{"compound": "SbTe", "space_group": "P-3m1", "system": "P(Sb) defect (site 2 of 3), substituted fraction x = 1/24", "method": "vdW-DF3-opt1", "substitution energy [eV]": 0.82}
{"compound": "CdCu2GeSeTe3", "space_group": "Cm", "method": "HSE06", "formation energy [eV/atom]": -0.34}
{"compound": "BaP3", "space_group": "C2/m", "method": "PBEsol", "shear modulus (Hill average) [GPa]": 25.28, "Young's modulus (Hill average) [GPa]": 64.26, "Poisson's ratio (Hill average)": 0.271, "longitudinal speed of sound in a polycrystal [km/s]": 4.477, "transverse speed of sound in a polycrystal [km/s]": 2.509, "elastic Debye temperature [K]": 289.0}
{"compound": "InCuMg2Se4", "space_group": "Cm", "system": "Sn(In) defect, substituted fraction x = 1/6", "method": "MACE-MPA-0 (machine-learned potential)", "substitution energy [eV]": 0.76}
{"compound": "NiIrY2", "space_group": "P4/mmm", "system": "Ir(Y)⁰ defect, 32-atom supercell, elemental reference states", "method": "r2SCAN", "formation energy [eV]": 2.58}
{"compound": "hexagonal InNi3", "system": "Cd(In) defect, substituted fraction x = 1/6", "method": "MVS", "density of states within about 0.4 eV of the Fermi level [states/eV per atom]": 0.987, "spin polarisation near the Fermi level [%]": -60.21, "largest spin moment on one atom [μB]": 0.377}
{"compound": "Sr3SbBr3", "space_group": "Pm-3m", "system": "V(Sr)⁰ defect, 28-atom supercell, elemental reference states", "method": "r2SCAN+D3(BJ)", "remark": "doubtful: it includes the strain energy of another functional's geometry", "formation energy [eV]": 5.23}
{"compound": "VMnKF6 (11-20) surface", "space_group": "P312", "system": "5.5 Å slab", "method": "HSE06", "ionization potential [eV]": 6.32}